DFT results

3C-SiC (space group F-43m), +1.8% shear deformation between [001] and [110]
functional: GFN1-xTB (tight binding)
remark: doubtful
average electron effective mass: 0.43 m_0
observed: unstrained SiC (zincblende, F-43m): electron mass 0.31 m_e

CuAu-ordered GaAlAs2 (space group P-4m2)
functional: AM05
remark: doubtful
average electron effective mass: 0.08 m_0

Au2S (space group Pn-3m)
functional: DFT-PBE
average electron effective mass: 0.44 m_0

Sr2AsBr (space group R-3m)
functional: DFT-PBEsol
remark: doubtful
average electron effective mass: 0.41 m_0

rutile MgF2 (space group P42/mnm), +1% [001] uniaxial strain
functional: PBEsol+D3
average electron effective mass: 0.51 m_0

Al2GaInP4 (space group P-42m)
functional: DFT-PBEsol
average electron effective mass: 0.19 m_0

ScAgS2 (space group R-3m)
functional: DFT-PBEsol
remark: doubtful
average electron effective mass: 1.53 m_0

Cs4IBr3 (space group Im-3m)
functional: DFT-PBEsol
average electron effective mass: 0.30 m_0

Zn2BeS3 (space group P3m1), +1% (10-10) biaxial strain
functional: DFT-PBEsol
average electron effective mass: 0.21 m_0

cubic perovskite HgCsF3, under 2.5 GPa
functional: DFT-PBE
average electron effective mass: 0.34 m_0

GaP, under 1 GPa
functional: MS2
average electron effective mass: 0.33 m_0
observed: GaP (F-43m): electron mass 0.25 m_e (n-type, cyclotron mass, B along [100], pulsed-field cyclotron resonance)

HgZnS2 (space group P3m1)
functional: DFT-PBE
average electron effective mass: 0.06 m_0